Computed values

r2SCAN meta-GGA predicts that an O atom (bonded to 3 Ga; 3.18 Å from the defect) at interstitial H (charge -1; as H on metal; nearest metals Ga at 1.5 Å, Ga at 2.5 Å, Ga at 2.8 Å, Ga at 3.2 Å and Ga at 3.4 Å) in amorphous Ga2O3 (remark: not checked against measurements; a learned potential made the glass; usually not the lowest form at this charge; without the cell's charged background, about 0.2 eV higher per unit of positive charge; with the core hole its sign may differ) has an initial-state O 1s core-level shift (CLS) from the mean O binding energy in the defect-free film of -0.67 eV and an initial-state ΔBE(O 1s) vs. the same atom without the defect of -0.39 eV.
PBEsol on r²SCAN geometries gives Hf migration by the vacancy mechanism in TaB2 in P6/mmm (on Ta's site, paired with a vacancy of Ta) (remark: the same calculation in r2SCAN missed its lab check) an activation energy of diffusion at a fixed vacancy concentration of 6.65 eV.